DFT results

Within DFT (PBEsol), the band of the bend of GeH bonded to three Si (2 modes per cell) at the reacting site before the step H* + H* → H2(g) (at two bonded surface atoms (Si-H and Ge-H)) on H-covered Si(110) (1.3 nm² cell) (remark: not checked against measurements) is found to have an IIR per cell (E ⊥ surface) of 1.3 km/mol.